InSe3Y(1 0 0) slab (P21/m, no. 11), 13.9 Å thick film by r²SCAN → ionization energy 5.86 eV
zinc-blende ZnS, Co substituting for Zn (Co(Zn)), dopant: Co, 12.5% by DD-r2SCANH → total spin moment m_s of the cell 3 Bohr magnetons, maximum spin magnetic moment on a single atom 2.615 Bohr magnetons
CrIr(1 0 0) slab (Pmma, no. 51), 8.3 Å thick film by rMS-RPBEl → electron work function 4.89 eV
V3Ru5 (Pbam) by HSE12s → DOS near E_F (about ±0.4 eV) 0.319 states/eV per atom
O2RbSc (I-42d, no. 122) by r²SCAN → a 5.980 Å, cell length c 8.507 Å
Y3CuGeS7 (P63), Cl substituting for S (site 2 of 3), 1 in 28 by DFT-LDA (remark: doubtful: it includes the strain energy of another functional's geometry) → substitutional energy 0.69 eV
Sc3Si2Zn4(10-10) slab (P-62m, no. 189), 5.6 Å thick film by HSE (remark: doubtful: it includes the strain energy of another functional's geometry) → surface energy γ 1.66 J m⁻²
chalcopyrite AGS (I-42d, no. 122), Mo substituting for Ga (Mo(Ga)), sublattice concentration 1/10 by GGA-PBEsol → calculated HOMO-LUMO gap 0.000 eV
orthorhombic-II hafnium dioxide by HSE → extinction coefficient κ (λ = 589 nm) 0.000
K7NbAs4 (Pmn21), Ca substituting for K (3-fold site), 1 in 14 by HSE → a 10.55 Å, b 9.343 Å, cell length c 8.140 Å, average of the 3 shortest interatomic distances from the doping site 2.940 Å, volume change per atom 1.229 %
In4Au3SnBi (P3m1), Zn substituting for In (site 4 of 4), 1 in 16 by r2SCAN+SOC → DOS near E_F (about ±0.4 eV) 0.340 states/eV per atom
VCr5 (Cmmm) by HSE (remark: doubtful: it includes the strain energy of another functional's geometry) → formation energy 0.80 eV atom⁻¹
Ge8SiSn5 (Cm, no. 8) by GGA-PBEsol → DOS near E_F (about ±0.4 eV) 0.094 states/eV per atom
HfMn2Nb(1 1 0) slab (P4/mmm, no. 123), 8.7 Å thick film by PBEsol+DMFT → calculated energy band gap 0.00 eV
F8Mn3Zn (C222, no. 21), neutral missing F atom (V(F)) (site 1 of 3), 36-atom simulation cell by r²SCAN (remark: not the ground state) → total spin moment m_s of the cell 44 Bohr magnetons, maximum spin magnetic moment on a single atom 4.454 Bohr magnetons
Au2Co2Cu4Ru (Immm, no. 71) by PET-OMat-S (machine-learned potential) → Debye temperature (elastic) 292.1 K
BaHf4S8 (R-3m, no. 166), N substituting for S (N(S)) (site 2 of 2), sublattice concentration 1/16 by HSE (remark: doubtful: it includes the strain energy of another functional's geometry) → substitutional energy 0.19 eV
GaSrZn3 (I4mm, no. 107), Al substituting for Ga (Al(Ga)), sublattice concentration 1/5 by GAM → substitutional energy 0.92 eV
SnZr2(1 0 1) slab (I4/mcm, no. 140), 10.9 Å thick film by HISS → DOS near E_F (about ±0.2 eV) 0.470 states/eV per atom
BaPdP (I41md), (100) surface, 10.9 Å film by HSE → calculated energy band gap 0.00 eV
MgSc2Au2 (P4/mbm), (100) surface, 19.1 Å film by GGA-PBEsol → electron work function 3.60 eV
MgNa4Se6Si2 (C2, no. 5) by r²SCAN → a 7.651 Å, b 11.86 Å, cell length c 7.052 Å
CmO (Fm-3m) by r²SCAN (remark: not the ground state) → maximum spin magnetic moment on a single atom 6.313 Bohr magnetons
Al2Mg2S3Te2 (P-3m1, no. 164), nanosheet, thickness 1 layer by SCAN+rVV10 → cleavage energy 0.21 J m⁻²